Computed values

Crystal, Symmetry, Case, Method, Remark, Result
ZnO, -, "substitutional nitrogen on the oxygen site next to substitutional nitrogen on the oxygen site, charge -1, Cs symmetry, atom: the defect's N with the shorter distance to its nearest Zn, with 4 Zn as neighbours", r2SCAN, -, largest principal self-force constant with all other atoms frozen 16.8 eV/Å²; middle eigenvalue of the on-site force-constant matrix with all other atoms held fixed 16.2 eV/Å²; minimum principal value of the onsite force-constant tensor Φii (all other atoms clamped) 12.6 eV/Å²
Ge4Se3S, No. 2, "interstitial sodium, ordered alloy, elemental reference states for all atomic chemical potentials", HSE06, a lower state may be missing; not checked against measurements, defect formation enthalpy with the Fermi energy at midgap 0.28 eV; defect charge state q (EF at midgap) 1 e; charge-state +1 formation energy (EF at the VB maximum) -0.45 eV
clean AlN(000-1)-(2×2) surface with Al adatoms, -, "reaction N2H4(g) → NH2* + NH2* (dissociative adsorption; NH2 goes to the Al adatom and NH2 to the N rest atom) at an adatom and the nearest rest atom (bare Al and bare N), surface cell area 1.00 nm²", HSE06-D3(BJ)//r2SCAN+rVV10, r2SCAN+rVV10 missed its lab check on barriers, activation energy from the adsorbed state 1.56 eV; apparent activation energy (TS relative to the separated reactants) -0.68 eV; reverse activation barrier Ea(rev) 2.60 eV
one additional B atom incorporated in an amorphous WSi2 matrix, -, "averaged over cells, excluding ZPE", r2SCAN, "not checked against measurements; a site's energy may be too low, if the glass itself settled; the glass itself settled at a site, which makes this unsure; a most stable site has a host atom moved to another place, and a lower one may have been missed; for H in metallic glasses such barriers are mostly above the measured ones; a learned potential made the glass", diffusion activation energy ED 2.02 eV
amorphous Ga2O3, -, "Ga atom (neighbours O at 1.83 and 1.91 Å; H at 1.56 Å; nearest metal Ga at 2.70 Å; 1.12 Å from the defect) at an O vacancy with one H 2.1 Å away (charge 0; as H on metal; the missing O was bonded to 3 Ga; the metals nearest to the vacant site are Ga at 1.1 Å, Ga at 1.8 Å, Ga at 3.0 Å, Ga at 3.5 Å and Ga at 3.7 Å)", LAK on r2SCAN geometries, a learned potential made the glass; this form is never the stable one in HSE06, s-orbital spin population in the atom's PAW sphere 0.005 electrons; α minus β p-electron population in the atom's PAW sphere 0.104 electrons; d spin density integrated over the atom's PAW sphere 0.020 electrons
TiSi, Pnma, "Ca migration by the vacancy mechanism, on Si's site, paired with a vacancy of Si, axes b < c < a", RPBE on r2SCAN geometries, not checked against measurements; activation energies built on it missed their lab check, "migration energy along [010] 2.80 eV; upper bound on Em for in-plane migration in (100) 3.55 eV; upper bound on the 3D migration barrier 4.24 eV; highest saddle-point energy for solute jumps, relative to the most stable solute–vacancy pair 2.80 eV"
first intermediate in the cleavage of the Si–N bond of the SiCN cluster model SiF3-N(CH3)SiH3 by HF in aqueous solution, -, "3 further explicit waters, etchant at 1 mol/L, associative path; at this point: adduct", B3LYP-D4/C-PCM, -, Si-N bond distance (bond to the leaving group) 1.743 Å
hafnon (HfSiO4), -, "silicon monovacancy, charge +2, spin 2, about Cs symmetry, nucleus: O with 1 O at 1.32 Å and 2 Hf at 2.27 to 2.81 Å, 5.44 Å from the atom with the most spin", HSE06, "a lower, rearranged state exists; the state is in doubt", a_iso(¹⁷O) -14.8 MHz; ¹⁷O anisotropic HFCC A_aniso (A∥ = A_iso + 2A_aniso) -19.7 MHz; ¹⁷O NQCC -13.5 MHz; nuclear quadrupole coupling asymmetry η 0.64; ∫(ρ↑ − ρ↓) dV over the atom's Voronoi cell 0.479 electrons; s-orbital spin population in the atom's PAW sphere 0.010 electrons
Y-doped polar orthorhombic HfO2 (Pca2₁) with Y on 12.5% of cation sites and charge-compensating vacancies on 3.12% of O sites, -, "(001) film, biaxial strain ε = +2%, one quasi-random cation arrangement in a Hf28Y4O62 cell", r2SCAN+rVV10, -, effective CN of Y 6.7; average bond length of Y 2.303 Å; effective CN of Hf 6.4; average bond length of Hf 2.134 Å; effective CN of O 3.3; average bond length of O 2.148 Å
gaseous GaBr3(OMe2), -, name: tribromo(dimethyl ether)gallium, binary-encounter-Bethe (BEB) theory on G0W0 levels//ωB97X-D3(BJ), not checked against measurements, E(σ_max) for electron-impact ionization 68 eV
"Si(110), with one H on each top Si atom", -, "etch step (*Si)(*SiH)2Si(NH2) + HF(g) → (*Si)(*SiH)SiF(NH2) + *SiH2 (HF breaking the Si-Si chain bond), 1.25 nm² cell", transition-state theory on HSE06-D3(BJ)//r2SCAN+rVV10 with a CCSD(T) cluster correction, r2SCAN+rVV10 missed its lab check on barriers, log10 of the elementary-step rate per free surface site in s⁻¹ from the gas at p = 1 Torr and T = 25 °C -28.2; log10 of the elementary-step rate per free surface site in s⁻¹ from the gas at p = 1 Torr and T = 250 °C -15.1; log10 of the elementary-step rate per free surface site in s⁻¹ from the gas at p = 1 Torr and T = 600 °C -8.0; log₁₀ of the surface reaction rate constant k (s⁻¹) from the adsorbed state at 25 °C -24.6; log₁₀ of the surface reaction rate constant k (s⁻¹) from the adsorbed state at 250 °C -8.8; log₁₀ of the surface reaction rate constant k (s⁻¹) from the adsorbed state at 600 °C -0.3
surface reaction SiH2Cl2(ads) → SiHCl2(ads) + H(ads) on Co/Si-terminated CoSi(100) with 13.7 Si adatoms per nm², -, 1.17 nm² surface supercell, optB88-vdW//rev-vdW-DF2, not checked against measurements, reaction energy with each species adsorbed separately -1.01 eV
4H-SiC, P63mc, "B on Si's site next to vanadium (V, which isn't a vacancy) on Si's site, 4H polytype, charge -1, spin 1/2, on the hexagonal site of Si and the quasi-cubic site of Si, about C1 symmetry, nucleus: V with 4 C at 1.95 to 2.02 Å, part of the defect and with the most spin", r2SCAN on HSE06 geometries, "not checked against measurements; the sign means little, as η is near 1", ⁵¹V nuclear quadrupole coupling constant (NQCC) -5.78 MHz
alpha-quartz SiO2, -, "substitutional fluorine on the oxygen site next to substitutional zirconium on the silicon site, lowest-energy structure taken separately for each charge", HSE06, not checked against measurements, "thermodynamic transition level ε(+1/-1) relative to the valence band maximum at a hydrostatic volumetric strain of -1.5% 5.236 eV; thermodynamic transition level ε(+1/-1) relative to the valence band maximum at a hydrostatic volumetric strain of +1.5% 5.162 eV; defect level E(+1/-1) − Ev, (001) biaxial strain of -2% 5.296 eV; defect level E(+1/-1) − Ev, (001) biaxial strain of +2% 5.084 eV; ε(+1/-1) − E_VBM for the lowest-energy orientation under [100] uniaxial stress at -1% strain 5.221 eV; ε(+1/-1) − E_VBM for the lowest-energy orientation under [100] uniaxial stress at +1% strain 5.163 eV"
"CO on an initially clean, non-crystalline Al2O3 surface", -, "adsorbed without dissociation, 0.90/nm²", r2SCAN+rVV10, "not checked against measurements; one small patch, and a learned potential made the glass", adsorption energy (negative if bound) -0.66 eV
Si on Hf's site in a stack of monoclinic HfO2(010) between Mo(110) electrodes with 5.6 more O per nm², -, "10.6 Å from the electrode's outer plane at interface 2, in the monoclinic HfO2, at a site bonded to 7 O, 9.4×10¹³ per cm²", r2SCAN, one site in one model; not checked against measurements, formation energy E_f with EF set by the electrode (Si and hcp Hf references) 4.70 eV
NbN, P-6m2, "Cl migration by the interstitial mechanism, at rest Cl takes a site of N and pushes that atom out, in the slowest direction, within the (001) plane", r2SCAN + harmonic transition-state theory, "not checked against measurements; the small cell strains the interstitial, raising its energy; the small cell strains the saddle, raising its energy; a lower path may have been missed; most of the impurity would be trapped at vacancies, so a measured diffusivity would be lower; reaching this path from the most stable site may cost more", log10 of the diffusion coefficient in m²/s at 100 °C -63.5; log10 of the diffusion coefficient in m²/s at 400 °C -38.1; log10 of the diffusion coefficient in m²/s at 800 °C -26.4; Arrhenius activation energy Ea of diffusion at 400 °C 4.21 eV; log₁₀[D₀/(m² s⁻¹)] at 400 °C -6.6
amorphous-phase Zr2Al2O7, -, "reaction Al-O + HCl → Al-Cl + H-O of one molecule with one Al-O bond, one scissile bond (1.85 Å, chosen for a low TS), attacked Al center bound to 5 O, leaving-group O to 1 Al and 3 Zr at 91°, 101° and 110° to the scissile bond", PBE0-D3(BJ) on r2SCAN+rVV10 geometries, a learned potential made the glass; the molecule falls apart with no barrier; the attacked bond doesn't fully break, calculated supercell band gap at Γ in the product state 5.75 eV
clean Rh(111) surface, -, "N atom (in C4H10NSi; bonded to 2 C and Si) of reacted SiH3(NEt2) (split into C4H10NSi (on Rh) and 3 × H (on Rh)), adsorbed at an areal density of 1.01/nm²", r2SCAN ΔSCF on r2SCAN+rVV10 geometries, not checked against measurements; other products may be lower, "core-level N 1s binding-energy shift (relative to N bonded to 2 C and Si in gaseous SiH3(NEt2), after adding the adsorbate-free surface's work function) -0.77 eV; initial-state part of the N 1s shift (relative to N bonded to 2 C and Si in gaseous SiH3(NEt2), after adding the adsorbate-free surface's work function) 1.56 eV; final-state (screening) part of the N 1s shift (relative to N bonded to 2 C and Si in gaseous SiH3(NEt2), after adding the adsorbate-free surface's work function) -2.33 eV"
iodine-doped SnO2 (P42/mnm) with [I_O] = 5.7×10²⁰ cm⁻³ (1.04% of that sublattice), -, "periodic neutral dopants, r2SCAN lattice of the undoped material, dopant site symmetry m, SOC not included", r2SCAN, "not checked against measurements; another form is close in energy, and other methods may prefer it", "VBM shift upon doping, with host-core alignment -0.045 eV; Bloch spectral weight of the VB edge 56 %; iodine character of the valence band edge 8.4 %; conduction-band shift ΔEc relative to the undoped crystal, aligned at the host cores 0.008 eV; retained spectral weight at the conduction band minimum (CBM) 98 %; I-projected weight of the conduction-band edge 1.1 %"
a-InGaZnO (In:Ga:Zn = 1:3:6), -, "O atom (bonded to 4 Zn; 3.28 Å from the defect) at an O vacancy with one H 2.4 Å away (charge -1; as H on metal; the missing O was bonded to 2 In, 1 Ga and 1 Zn; the metals nearest to the vacant site are In at 1.7 Å, Ga at 1.9 Å, Zn at 2.3 Å, In at 2.6 Å and Zn at 3.4 Å)", r2SCAN, "such values missed their lab check; a learned potential made the glass; it may ionize in a larger cell; metals trap two of the electrons, and in HSE06 such forms are almost never as stable as charge +1", ¹⁷O quadrupole coupling C_Q (eQV_zz/h) -1.85 MHz; asymmetry parameter of the nuclear quadrupole interaction 0.56
(0001) face of beta-Si3N4 carrying 6.0 NH2 sites and 6.0 NH sites per nm², -, "band of the antisymmetric Si-O stretch of O bonded to C and Si (one mode per cell) at the reacting site after the step N-H* + SiPh(OMe)3 → N-SiPh(OMe)2* + MeOH, 1.5 nm² supercell", rev-vdW-DF2, not checked against measurements; the product may have lower forms, "integrated IR absorption intensity per cell, polarised along the surface normal 12 km/mol"
B1 MgO with 4 substitutional Be on the Mg sublattice per 16-formula-unit supercell, -, "1 SQS cell, (001) film, biax. strain -1%, sp. gr. P1, apc ≤ bpc", r2SCAN+rVV10, this method missed its lab check; r2SCAN+rVV10 missed a lab check of how strain shifts anatase's soft mode, "relative weight of the soft mode in the phonon part of the permittivity (E ∥ a) 0.10; soft-mode fraction of the ionic dielectric tensor component ε_ion,bb 0.11"
interstitial H in amorphous In-Hf oxide (In:Hf = 5:1), -, -, HSE06, a learned potential made the glass; probably too shallow; leaves out levels buried in the valence band, "site-to-site spread (SD) of the occupied H Kohn-Sham eigenvalue, charge state -1 0.17 eV"
amorphous In-Ga-Zn oxide (In:Ga:Zn = 10:1:1), -, "In atom (bonded to 6 O; 2.82 Å from the defect) at interstitial H (charge -1; as a hydroxyl; nearest metals In at 2.6 Å, In at 2.6 Å, In at 2.8 Å, In at 2.9 Å and Zn at 2.9 Å)", r2SCAN, "such values missed their lab check, which had only other elements; a learned potential made the glass; metals trap two of the electrons, and in HSE06 such forms are almost never as stable as charge +1; includes a lasting rearrangement of the glass; the sign means little, as η is near 1", quadrupole coupling constant C_Q of ¹¹⁵In -112 MHz; asymmetry parameter of the nuclear quadrupole interaction 0.96
P-site-doped GaP (F-43m) with 7.7×10²⁰ Te atoms per cm³ (3.12% of that sublattice), -, "periodically repeated neutral dopants, lattice constants fixed at the undoped r2SCAN values, no SOC", LAK on r2SCAN geometries, the same calculation in HSE06 missed its lab check, optical mass m_opt of the unperturbed host bands filled to the same electron concentration 0.443 m0; unscreened plasma energy of the undoped host in the rigid-band approximation at the same electron concentration 1.55 eV
Ta2Si, No. 140, "isolated [100] wire in vacuum, 0.45 nm in diameter,, wire stoichiometry Ta4Si2, 6 atoms in the 1D unit cell", RPBE on rescaled r2SCAN geometries, -, density of states at the Fermi level 1.11 states/(eV atom)
product complex in the MoI3 + SiCl3I abstraction channel of the gas-phase MoI4 + SiCl3 reaction, -, quartet state, r2SCAN-D4//ωB97X-D3(BJ), not checked against measurements, "H(298 K) − ΣH(free reactants, 298 K) -67.3 kJ/mol"
In2O3 with an amorphous structure, -, "O atom (bonded to 4 In; 2.44 Å from the defect) at interstitial H (charge -1; as H on metal; nearest metals In at 2.1 Å, In at 2.2 Å, In at 2.4 Å, In at 2.5 Å and In at 3.2 Å)", r2SCAN, such values missed their lab check; a learned potential made the glass; usually not the lowest form at this charge; includes a lasting rearrangement of the glass, ¹⁷O quadrupole coupling C_Q (eQV_zz/h) 1.88 MHz; asymmetry parameter of the nuclear quadrupole interaction 0.68
"Bi_n (n = 6) on O-precovered Mo(110) (½ ML O in threefold hollows, 2×1 periodicity)", -, "best structure from the search, no reaction with the substrate", PBEsol, "the same calculation in r2SCAN+rVV10 missed its lab check; a larger cell may hold a lower, longer shape; the flat form isn't level", island binding energy per atom with respect to well-separated adatoms (> 0 if bound) -0.13 eV; average energy per atom needed to remove all atoms of the cluster from the surface to vacuum as free atoms 3.14 eV; binding energy relative to separate adsorbed clusters of 4 and 2 atoms (positive if bound) 0.01 eV; binding energy relative to separate adsorbed clusters of 3 and 3 atoms (positive if bound) -0.63 eV
gaseous ScH(tBu)2⁺, -, "doublet, cation of: bis(tert-butyl)hydridoscandium", ωB97X-D3(BJ), -, net Hirshfeld charge on the Sc atom 0.52 e; Hirshfeld charge q of the H atom bonded only to the central Sc -0.22 e; least positive Hirshfeld charge on one tert-butyl ligand 0.14 e; most positive Hirshfeld charge on one tert-butyl ligand 0.56 e; Hirshfeld spin population ρ_spin(Sc) 0.12; integrated spin density on the monoatomic H ligand of the central Sc (Hirshfeld partitioning) 0.00
sphalerite (ZnS), -, substitutional vanadium on the zinc site, r2SCAN with HSE06 band edges, a further charge may be stable; this method missed its lab check, highest stable charge state 1 e; lowest stable defect charge state 0.00 e